Simulation summary

Q: What does PET-OMAD-S (machine-learned potential) give for NaSr2CsCl6 in R3?
A: The elastic stiffness coefficient c44 is 9.48 GPa, the isotropic Poisson ratio (VRH) is 0.342, the polycrystalline longitudinal sound velocity is 3.294 km/s, the S-wave velocity of the polycrystalline material is 1.614 km/s and the Debye temperature from elastic constants is 169.6 K.

Task: estimate the MACE-MPA-0 (machine-learned potential) result for Y2CuZnP2O2 in P-4m2.
Answer: elastic stiffness coefficient c44 29.47 GPa, isotropic Poisson ratio (VRH) 0.320, polycrystalline longitudinal sound velocity 5.559 km/s, S-wave velocity of the polycrystalline material 2.858 km/s and Debye temperature from elastic constants 380.3 K

Q: What does PET-OMAD-S (machine-learned potential) give for RuPt2Cd in P4/mmm?
A: The elastic stiffness coefficient c44 is 69.98 GPa, the isotropic Poisson ratio (VRH) is 0.323, the polycrystalline longitudinal sound velocity is 4.433 km/s, the S-wave velocity of the polycrystalline material is 2.268 km/s and the Debye temperature from elastic constants is 304.0 K.

Task: estimate the PBEsol result for Pd5AuIn2 in I4/mmm.
Answer: elastic stiffness coefficient c44 81.05 GPa, isotropic Poisson ratio (VRH) 0.357, polycrystalline longitudinal sound velocity 4.395 km/s, S-wave velocity of the polycrystalline material 2.070 km/s and Debye temperature from elastic constants 275.4 K